Task: estimate the rev-vdW-DF2 result for a single Mo atom adsorbed on Mo(321) with 5.4 preadsorbed F atoms per nm² (A = 1.11 nm²).
Answer: shortest bond from adsorbate Mo to surface Mo 2.40 Å

Task: estimate the rev-vdW-DF2 result for Mo(HN(CH3)2)(N(CH3)2)2(NH2) adsorbed on Mo/N-terminated β-Mo2N(001).
Answer: shortest bond from adsorbate Mo to surface Mo 2.40 Å, shortest bond from adsorbate N to surface Mo 2.13 Å, longest Mo-N bond length within the adsorbate 2.31 Å and longest C-N bond length within the adsorbate 1.48 Å